Calculated properties

compound  space group  case  theory  result
Lu-Pt-Al compound LuPtAl  #62  (001) facet, thickness t = 11.5 Å  r2SCAN+SOC  work function 3.4 eV
Ti-Fe-Rh compound Ti4FeRh  #123  (110) facet, thickness t = 6.4 Å  PBEsol  calculated band gap 0.0 eV